r2SCAN predicts that an In atom (bonded to 6 O; 2.68 Å from the defect) at interstitial H (charge -1; as a hydroxyl; nearest metals Ga at 2.3 Å, In at 2.7 Å, In at 2.7 Å, Zn at 3.1 Å and In at 3.2 Å) in a-In–Ga–Zn–O with cation ratio In:Ga:Zn = 3:1:2 (remark: not checked against measurements; a learned potential made the glass; metals trap two of the electrons, and in HSE06 such forms are almost never as stable as charge +1; includes a lasting rearrangement of the glass; without the cell's charged background, about 0.2 eV higher per unit of positive charge; with the core hole its sign may differ) has an initial-state In 1s core-level binding energy shift relative to the In average in the defect-free film of -0.23 eV and an initial-state In 1s core-level binding energy shift relative to the same atom in the defect-free structure of 0.05 eV.

r2SCAN gives an In atom (bonded to 4 O and 1 H; to 6 O without the defect; 1.82 Å from the defect) at an O vacancy holding one H (charge -1; as H on metal; the missing O was bonded to 3 In and 1 Zn; nearest metals Ga at 1.6 Å, In at 1.7 Å, In at 2.4 Å, Zn at 3.0 Å and In at 3.6 Å) in a-In–Ga–Zn–O with cation ratio In:Ga:Zn = 2:1:1 (remark: not checked against measurements; a learned potential made the glass; metals trap two of the electrons, and in HSE06 such forms are almost never as stable as charge +1; without the cell's charged background, about 0.2 eV higher per unit of positive charge; with the core hole its sign may differ) an initial-state In 1s core-level binding energy shift relative to the In average in the defect-free film of 0.19 eV and an initial-state In 1s core-level binding energy shift relative to the same atom in the defect-free structure of 0.23 eV.

r2SCAN predicts that an In atom (bonded to 6 O; 2.66 Å from the defect) at interstitial H (charge +1; as a hydroxyl; nearest metals Zn at 2.2 Å, Zn at 2.5 Å, In at 2.6 Å, In at 2.7 Å and Ga at 2.9 Å) in a-In–Ga–Zn–O with cation ratio In:Ga:Zn = 5:1:6 (remark: not checked against measurements; a learned potential made the glass; without the cell's charged background, about 0.2 eV higher per unit of positive charge; with the core hole its sign may differ) has an initial-state In 1s core-level binding energy shift relative to the In average in the defect-free film of -0.25 eV and an initial-state In 1s core-level binding energy shift relative to the same atom in the defect-free structure of 0.34 eV.

r2SCAN predicts that an In atom (bonded to 6 O; 3.61 Å from the defect) at an O vacancy holding two H (charge +2; as one H on metal and a hydroxyl; the missing O was bonded to 1 Ga and 3 Zn; nearest metals Zn at 1.8 Å, Zn at 1.9 Å, Zn at 2.1 Å, Ga at 2.4 Å and In at 3.4 Å) in a-In–Ga–Zn–O with cation ratio In:Ga:Zn = 1:2:1 (remark: not checked against measurements; a learned potential made the glass; without the cell's charged background, about 0.2 eV higher per unit of positive charge; with the core hole its sign may differ) has an initial-state In 1s core-level binding energy shift relative to the In average in the defect-free film of -0.01 eV and an initial-state In 1s core-level binding energy shift relative to the same atom in the defect-free structure of 0.12 eV.

r2SCAN gives an In atom (bonded to 5 O; to 6 O without the defect; 2.21 Å from the defect) at an O vacancy (charge 0; the missing O was bonded to 2 In and 1 Ga; nearest metals In at 1.4 Å, Ga at 1.7 Å, In at 2.2 Å, Ga at 3.7 Å and Ga at 3.7 Å) in amorphous InGaZnO4 (remark: not checked against measurements; a learned potential made the glass; with the core hole its sign may differ) an initial-state In 1s core-level binding energy shift relative to the In average in the defect-free film of 0.14 eV and an initial-state In 1s core-level binding energy shift relative to the same atom in the defect-free structure of 0.63 eV.

r2SCAN gives an In atom (bonded to 6 O; 3.81 Å from the defect) at an O vacancy holding one H (charge -1; as H on metal; the missing O was bonded to 3 In; nearest metals In at 2.1 Å, In at 2.4 Å, In at 2.5 Å, In at 3.2 Å and In at 3.6 Å) in amorphous In₂O₃ (remark: not checked against measurements; a learned potential made the glass; it may ionize in a larger cell; metals trap two of the electrons, and in HSE06 such forms are almost never as stable as charge +1; includes a lasting rearrangement of the glass; without the cell's charged background, about 0.2 eV higher per unit of positive charge; with the core hole its sign may differ) an initial-state In 1s core-level binding energy shift relative to the In average in the defect-free film of -0.35 eV and an initial-state In 1s core-level binding energy shift relative to the same atom in the defect-free structure of -0.05 eV.

r2SCAN gives an In atom (bonded to 6 O; to 5 O without the defect; 3.57 Å from the defect) at interstitial H (charge -1; as a hydroxyl; nearest metals Zn at 2.4 Å, Ga at 2.5 Å, In at 2.7 Å, In at 2.7 Å and In at 2.7 Å) in amorphous In-Ga-Zn oxide (In:Ga:Zn = 2:1:3) (remark: not checked against measurements; a learned potential made the glass; metals trap two of the electrons, and in HSE06 such forms are almost never as stable as charge +1; includes a lasting rearrangement of the glass; without the cell's charged background, about 0.2 eV higher per unit of positive charge; with the core hole its sign may differ) an initial-state In 1s core-level binding energy shift relative to the In average in the defect-free film of -0.20 eV and an initial-state In 1s core-level binding energy shift relative to the same atom in the defect-free structure of -0.40 eV.

r2SCAN predicts that an In atom (bonded to 5 O; to 4 O without the defect; 3.97 Å from the defect) at an O vacancy holding one H (charge +1; as H on metal; the missing O was bonded to 2 In and 1 Zn; nearest metals In at 2.0 Å, Zn at 2.1 Å, In at 2.2 Å, In at 3.1 Å and Zn at 3.7 Å) in amorphous ternary oxide containing indium and zinc in a mole ratio of 1 to 1 (remark: not checked against measurements; a learned potential made the glass; without the cell's charged background, about 0.2 eV higher per unit of positive charge; with the core hole its sign may differ) has an initial-state In 1s core-level binding energy shift relative to the In average in the defect-free film of 0.32 eV and an initial-state In 1s core-level binding energy shift relative to the same atom in the defect-free structure of -0.01 eV.